Relaxed structures from a DFT study of these cases:
- a layer of atomic N on the ferromagnetic Ni(111) surface; 4.2 N atoms/nm²
- subsurface interstitial N under the ferromagnetic Ni(111) surface
- inward diffusion of N at the ferromagnetic Ni(111) surface
- outward diffusion of N at the ferromagnetic Ni(111) surface
- the transition state for diffusion of N into the ferromagnetic Ni(111) surface

They can include metastable forms, forms that only their symmetry keeps from distorting, and reference structures, such as a clean host or a free molecule. Many lattices were held, and may come from another functional. Learned potentials proposed many of the starting structures, and made any amorphous part.

A slab (2 N and 54 Ni atoms, net moment 27.9 μB), relaxed in rev-vdW-DF2 with the first 18 atoms held:
56
Lattice="7.4071 0 0 -3.7035 6.4147 0 0 0 23.6" pbc="T T F"
Ni 0 1.425 5.5
Ni 2.469 1.425 5.5
Ni 4.938 1.425 5.5
Ni -1.234 3.564 5.5
Ni 1.234 3.564 5.5
Ni 3.703 3.564 5.5
Ni -2.469 5.702 5.5
Ni 0 5.702 5.5
Ni 2.469 5.702 5.5
Ni 1.234 0.713 7.516
Ni 3.704 0.713 7.516
Ni 6.172 0.713 7.516
Ni 0 2.851 7.516
Ni 2.469 2.851 7.516
Ni 4.938 2.851 7.516
Ni -1.234 4.989 7.516
Ni 1.234 4.989 7.516
Ni 3.704 4.989 7.516
Ni 2.471 0.001 9.541
Ni -1.233 2.139 9.53
Ni 1.237 2.139 9.534
Ni 3.701 2.139 9.531
Ni 0.002 4.278 9.534
Ni 2.468 4.276 9.518
Ni 4.937 4.277 9.533
Ni 1.234 6.412 9.531
Ni 3.703 6.413 9.533
Ni 0.009 1.423 11.536
Ni 4.932 1.422 11.529
Ni -1.232 3.572 11.537
Ni 1.241 3.567 11.549
Ni 3.696 3.57 11.545
Ni 2.47 5.691 11.544
Ni 2.469 1.428 11.565
Ni -2.471 5.7 11.554
Ni 0.003 5.7 11.566
Ni 1.257 0.702 13.595
Ni 3.682 0.7 13.586
Ni 6.18 0.651 13.555
Ni 0.055 2.881 13.586
Ni 2.47 2.858 13.579
Ni 4.891 2.885 13.556
Ni -1.232 5.013 13.596
Ni 1.241 4.985 13.579
Ni 3.696 4.983 13.585
N 6.163 2.131 14.543
Ni 2.472 0 15.598
Ni 4.928 0.028 15.605
Ni 3.725 2.113 15.605
Ni -2.484 4.306 15.615
Ni -3.685 6.385 15.614
Ni 1.271 2.092 15.729
Ni -0.021 4.328 15.729
Ni 2.484 4.283 15.673
Ni 6.139 2.117 16.252
N 1.234 3.561 16.689
